Computed values

When scandium chromite (space group P2_13) is calculated with r²SCAN+U, the scandium 3d occupation number per atom is 1.2, the scandium 3d band centre (filled states only, valence band top at zero) is -3.38 eV, the chromium 3d occupation number per atom is 4.1, the chromium 3d band centre (filled states only, valence band top at zero) is -2.06 eV, the oxygen 2p occupation number per atom is 5.0 and the oxygen 2p band centre (filled states only, valence band top at zero) is -3.06 eV.

We ran r²SCAN+rVV10 on SnAs4Te7 (space group P-3m1) and found that its tin 5s occupation number per atom is 1.8, its tin 5s band centre (filled states only, valence band top at zero) is -6.32 eV, its tin 5p occupation number per atom is 2.0, its tin 5p band centre (filled states only, valence band top at zero) is -4.18 eV, its arsenic 4s occupation number per atom is 1.9 and its arsenic 4s band centre (filled states only, valence band top at zero) is -10.95 eV.